* face-centered cubic Au, In$_\text{Au}$–Vac$_\text{Au}$ center, in the energetically most favorable arrangement on its migration route: PBEsol (remark: a rival form or path lies close; this method missed its lab check) lowest eigenvalue of the elastic dipole tensor (positive for lattice expansion) -4.9 eV, median of the three elastic dipole tensor eigenvalues (positive when the crystal tends to expand) -4.3 eV, largest principal value of the elastic dipole tensor (positive for lattice expansion) -3.9 eV
* ordered In$_{0.5}$Ga$_{0.5}$As, In recoil, single 18.8 eV PKA trajectory in CuAu-ordered zinc blende, 144-atom cell, T = 0 K, struck atom bonded to 4 As, kicked about 3° off [100] and 56° from the nearest bond, line passing 1.9 Å from the As atom 4.5 Å ahead: r2SCAN (remark: not checked against measurements) excess potential energy ΔE$_{pot}$ over the pristine lattice at the trajectory's highest-energy snapshot 14.28 eV
* h-BN [P6$_{3}$/mmc, #194], Al$_\text{B}$–B$_\text{N}$ center, at the experimental lattice constants, +3 charge state, spin-1/2, near-Cs symmetry: r2SCAN on HSE06 geometries total spin population on the Al atoms 0.11 electrons, total spin population on the B atoms 0.68 electrons, total spin population on the N atoms 0.21 electrons
* aminated (001)-oriented monoclinic HfO$_{2}$ with surface densities of 3.8 nm⁻² for bridging NH$_{2}$ and 3.8 nm⁻² for bridging OH, surface N atom (bonded to 2 H, and to W of the adsorbate; 3.4 Å above the adsorbate-free surface's top heavy atom) beside reacted WF6 (split into F5H2NW (with NH2 from the slab, on Hf and O) and F (on Hf)), at a coverage of 0.95/nm²: PBEsol ΔSCF on r2SCAN+rVV10 geometries (remark: its lab check passed, but had no case like this; the surface is metastable, as it has a lower form; other products may be lower; less sure, as electrons probably drifted into a level that the hole pulls down) N 1s binding energy (referenced to the vacuum level of the adsorbate-free surface, calibrated to one measured line) 403.04 eV
* clean surface of Al$_{2}$O$_{3}$ in the amorphous phase, C atom (in C2H5O; bonded to 3 H and C) of reacted EtOH (split into C2H5O (on Al) and H (on O)), at a coverage of 0.90/nm²: r2SCAN on r2SCAN+rVV10 geometries (remark: one small patch, and a learned potential made the glass; other products may be lower) ground-state Bader charge of C 0.02 e, net Bader charge of the core-ionized carbon atom, core-hole charge included -1.10 e, gain in QTAIM electron population of the adsorbate due to the core hole (exaggerates the charge transfer) 0.07
* (2×1)-reconstructed Ge(100) surface with each dimer atom capped by a single H, band of the C-C stretch of CH3 bonded to C (mixed with the rock of CH3 bonded to C; N-C stretch of CH2 bonded to C and N; the lower in wavenumber of 2 such; 3 modes per cell) at the reacting site after the step Ge-H* + Hf(NEtMe)4 → Ge-Hf(NEtMe)3* + HNEtMe, 1.3 nm² surface cell: r2SCAN+rVV10 (remark: the product may have lower forms) intensity-weighted mean harmonic frequency 900 cm^-1, harmonic frequency with H replaced by D 737 cm^-1
* pristine Ir(111), C atom (in C4H10AlO; bonded to 3 H and Al) of the adsorbed product of the step AlMe2(OiPr) → AlMe(OiPr)* + Me*, at a coverage of 0.98/nm²: r2SCAN on r2SCAN+rVV10 geometries (remark: the product may have lower forms) ground-state Bader charge of C -0.69 e, net Bader charge of the core-ionized carbon atom, core-hole charge included -1.36 e, gain in QTAIM electron population of the adsorbate due to the core hole (exaggerates the charge transfer) 0.52
* amorphous 3:2:1 indium-gallium-zinc oxide, O atom (neighbours Ga at 1.88 Å (which has 4 O), Ga at 1.88 Å (4 O), Ga at 2.05 Å (5 O)), non-defective cell, melt-quench realization 3, spectrum broadened by 1 eV, photon energies calibrated using the experimental ZnO peak: LAK with a full core hole on r2SCAN geometries (remark: not checked against measurements; a learned potential made the glass) O K-edge absorption cross section at the 1st of 3 peaks 0.88 Mb, σ$_{peak}$ (O K-edge, 2nd of 3 peaks) 0.90 Mb, O K-edge XAS peak height (absolute cross section, 3rd of 3 peaks) 0.94 Mb